Relaxed structures from a DFT study of these cases:
- bis(acetylacetonato)dioxomolybdenum adsorbed on a full inhibitor layer of (dimethylamino)trimethylsilane (bound by SiMe3(NMe2) + H* → SiC3H9* + C2H7N; 2.7 per nm²) on amorphous Al2O3 with 7.2 OH per nm²
- the reaction O-H* + MoO2(acac)2 → O-MoO2(acac)* + Hacac (MoO2(acac)2 = bis(acetylacetonato)dioxomolybdenum) at a full inhibitor layer of (dimethylamino)trimethylsilane (bound by SiMe3(NMe2) + H* → SiC3H9* + C2H7N; 2.7 per nm²) on amorphous Al2O3 with 7.2 OH per nm²
- the reaction O-[C3H9Si]* + MoO2(acac)2 → O-MoO(acac)2(O[C3H9Si])* (MoO2(acac)2 = bis(acetylacetonato)dioxomolybdenum) at a full inhibitor layer of (dimethylamino)trimethylsilane (bound by SiMe3(NMe2) + H* → SiC3H9* + C2H7N; 2.7 per nm²) on amorphous Al2O3 with 7.2 OH per nm²
- bis(acetylacetonato)dioxomolybdenum adsorbed on a full inhibitor layer of (dimethylamino)trimethylsilane (bound by SiMe3(NMe2) + H* → SiC3H9* + C2H7N; 2.7 per nm²), less one molecule per cell, on amorphous Al2O3 with 7.2 OH per nm²
- the reaction O-H* + MoO2(acac)2 → O-MoO2(acac)* + Hacac (MoO2(acac)2 = bis(acetylacetonato)dioxomolybdenum) at a full inhibitor layer of (dimethylamino)trimethylsilane (bound by SiMe3(NMe2) + H* → SiC3H9* + C2H7N; 2.7 per nm²), less one molecule per cell, on amorphous Al2O3 with 7.2 OH per nm²
- the reaction O-[C3H9Si]* + MoO2(acac)2 → O-MoO(acac)2(O[C3H9Si])* (MoO2(acac)2 = bis(acetylacetonato)dioxomolybdenum) at a full inhibitor layer of (dimethylamino)trimethylsilane (bound by SiMe3(NMe2) + H* → SiC3H9* + C2H7N; 2.7 per nm²), less one molecule per cell, on amorphous Al2O3 with 7.2 OH per nm²

They can include metastable forms and reference structures, such as a clean host or a free molecule. Learned potentials proposed many of the starting structures, and made any amorphous part.

A slab (Al36C16H44MoO67Si2), relaxed in r2SCAN+rVV10 with the first 52 atoms held:
166
Lattice="10.3634 0 0 -0.0736 10.699 0 0 0 30" pbc="T T F"
H 0.559 4.656 6
H 9.607 0.713 6.199
H 5.632 10.403 6.731
O 0.467 5.129 6.829
O 9.748 10.666 6.761
H 9.216 6.821 7.071
O 5.081 10.394 7.52
H 5.85 3.325 7.611
H 1.074 0.032 7.696
O 8.667 6.339 7.703
O 9.895 2.857 7.856
O 7.309 9.059 7.923
O 7.394 1.112 8.008
O 5.21 2.731 8.013
O 2.407 3.369 8.13
Al 9.449 4.684 8.081
Al 1.776 5.05 8.104
O 2.843 6.349 8.106
Al 8.641 10.293 8.097
O 1.708 0.529 8.281
Al 1.059 2.227 8.485
Al 5.694 1.061 8.626
O 7.882 4.029 8.639
O 9.609 8.793 8.656
Al 8.473 2.212 8.85
Al 5.698 9.097 8.78
Al 8.071 7.672 8.858
O 3.776 9.044 9.201
Al 3.864 3.176 9.336
O 0.419 4.942 9.326
O 9.387 0.712 9.424
Al 3.141 7.388 9.432
O 4.031 1.361 9.509
O 6.329 7.542 9.528
Al 2.936 10.63 9.5
O 5.972 10.427 9.972
Al 6.879 4.149 10.114
O 0.801 2.328 10.245
O 5.134 4.168 10.174
Al 10.305 8.272 10.16
O 1.593 7.613 10.329
O 9.011 7.104 10.36
O 7.605 2.534 10.503
O 2.728 4.054 10.619
Al 0.226 0.58 10.739
O 4.096 6.629 10.674
Al 0.954 4.024 10.781
O 1.936 10.629 10.955
O 7.274 5.504 11.122
Al 5.875 6.843 11.183
O 9.971 9.604 11.252
Al 4.009 4.947 11.604
Al 5.901 10.113 11.627
Al 8.897 5.93 11.702
O 10.081 4.571 11.966
Al 8.009 1.824 12.098
Al 1.989 7.276 12.075
O 9.721 1.299 12.205
O 6.376 8.445 12.183
O 4.397 10.554 12.436
O 6.88 0.549 12.58
O 2.48 5.651 12.597
O 5.236 5.98 12.627
O 0.273 7.436 12.668
Al 2.576 10.432 12.692
O 4.451 3.612 12.81
Al 10.115 9.158 12.911
O 2.744 8.542 13.033
O 7.577 3.112 13.195
O 2.278 1.519 13.256
O 8.634 5.93 13.52
O 0.923 10.257 13.52
Al 0.396 1.235 13.716
Al 5.977 3.373 13.795
Al 9.737 4.371 13.85
Al 3.482 2.575 13.851
Al 7.066 8.529 13.857
Al 5.355 0.272 13.973
O 8.814 8.631 13.958
O 0.107 2.864 14.336
Al 2.275 5.464 14.336
Al 5.126 6.192 14.328
Al 9.942 7.059 14.44
O 5.057 1.925 14.468
O 0.574 5.538 14.592
O 6.499 7.176 14.812
O 6.56 9.992 14.765
O 3.726 10.145 14.774
O 6.028 4.756 14.926
O 3.494 6.672 14.883
Al 2.775 8.445 14.9
O 9.44 0.746 14.959
O 2.891 3.893 14.958
Al 7.643 5.636 15.092
O 0.93 8.083 15.133
O 8.653 4.184 15.398
H 3.394 10.652 15.536
Al 9.179 2.48 15.641
Al 7.974 10.67 15.679
H 2.666 3.66 15.874
O 8.85 6.779 15.942
H 0.812 8.451 16.021
O 2.295 1.364 16.239
O 7.61 1.642 16.236
H 8.52 7.619 16.307
H 6.753 2.011 16.568
O 2.705 8.679 16.655
H 5.179 9.094 16.882
O 8.179 9.51 16.972
O 10.281 2.339 17.101
H 3.372 9.171 17.131
O 5.33 2.381 17.36
H 3.139 6.498 17.397
H 5.333 0.048 17.532
H -0.012 5.763 17.635
Mo 1.511 1.797 17.696
H 7.149 4.098 17.723
C 5.422 9.691 17.762
H 6.623 6.873 17.922
O 2.209 3.512 17.971
O 0.81 10.639 18.087
Si 7.164 9.261 18.241
H 4.232 5.495 18.37
C 3.287 6.05 18.379
H 1.439 8.171 18.38
H 10.053 8.264 18.371
C 5.655 2.759 18.497
H 9.961 4.383 18.648
C 0.173 5.311 18.612
H 4.744 9.419 18.579
C 6.882 3.63 18.669
C 7.151 7.444 18.693
H 8.141 7.002 18.814
O 3.081 1.206 18.901
Si 1.955 4.873 18.915
H 7.729 3.009 18.981
C 0.575 8.492 18.972
H 3.397 6.876 19.087
C 0.648 9.958 19.167
H 8.075 0.571 19.43
H 6.732 4.394 19.434
H 10.141 5.97 19.385
H 6.599 7.3 19.627
O 0.564 2.07 19.695
C 5.002 2.351 19.705
C 7.605 10.298 19.737
C 3.871 1.578 19.854
H 0.516 7.961 19.919
H 6.695 10.48 20.317
H 8.339 9.827 20.389
C 0.47 10.53 20.415
C 0.325 1.209 20.584
H 5.512 2.619 20.623
C 2.219 4.558 20.738
H 3.214 4.156 20.937
H 1.471 3.884 21.15
H 3.275 0.042 21.207
C 3.521 1.104 21.239
H 0.282 9.871 21.25
H 2.137 5.517 21.26
H 2.636 1.629 21.601
H 9.261 2.375 21.635
H 4.336 1.274 21.94
C 10.093 1.709 21.869
H 0.47 2.302 22.413
H 9.748 0.9 22.508
